r²SCAN+rVV10 run on polar orthorhombic (Pca21) Hf0.25Zr0.75O2 with Ce on 3.12% of the cation sites, stress-free, one quasi-random Zr24Hf7CeO64 cell, uniform polarization reversal with oxygen crossing the cation planes, through Pbcm (remark: this method missed its lab check; real films switch at far lower fields) finished: intrinsic switching field from the maximum slope of the energy path, forward = 14.2 MV/cm, ideal coercive field from the steepest point of the switching energy profile, backward = 14.1 MV/cm
r2SCAN run on wurtzite AlN with Ca on 12.5% of the cation sites and Ti on 12.5% of the cation sites, stress-free, one quasi-random Al36Ca6Ti6N48 cell, uniform polarization reversal through the layered hexagonal structure (remark: the same calculation in r2SCAN+rVV10 missed its lab check; real films switch at far lower fields) finished: intrinsic switching field from the maximum slope of the energy path, forward = 23.9 MV/cm, ideal coercive field from the steepest point of the switching energy profile, backward = 21.5 MV/cm
PBEsol run on polar orthorhombic (Pca21) Hf0.5Zr0.5O2 with Pb on 9.38% of the cation sites and compensating vacancies on 4.69% of the O sites, stress-free, one quasi-random Zr15Hf14Pb3O61 cell, uniform polarization reversal with the polar and spacer layers swapping roles (remark: the same calculation in r2SCAN+rVV10 missed its lab check; real films switch at far lower fields) finished: intrinsic switching field from the maximum slope of the energy path, forward = 6.5 MV/cm, ideal coercive field from the steepest point of the switching energy profile, backward = 2.1 MV/cm
r2SCAN run on Hf0.5Zr0.5O2, polar orthorhombic phase (Pca21), (001) film with ε_xx = ε_yy = -1% in the film plane, one Hf16Zr16O64 SQS supercell, homogeneous reversal via space group Pbcm, O atoms traversing the cation planes (remark: the same calculation in r2SCAN+rVV10 missed its lab check; real films switch at far lower fields) finished: intrinsic switching field from the maximum slope of the energy path, forward = 16.6 MV/cm, ideal coercive field from the steepest point of the switching energy profile, backward = 16.7 MV/cm